DFT results

Q: What does PET-OMat-S (machine-learned potential) give for InAlPSb (R3m)?
A: The ΔH_f is -0.15 eV per atom.